Simulation summary

When interstitial H near the interface of amorphous SiO2 on amorphous InGaZnO4 (0.9 Å into the amorphous InGaZnO4 from interface 1, bonded to 1 O at charge +1, bonded to 2 Ga at charge -1) is calculated with TASK (remark: one site in one model; one charge is only metastable; the glass itself may hold the carrier; the same calculation in HSE06 missed its lab check), the transition level above valence band of amorphous InGaZnO4 (+1/-1) is 2.76 eV.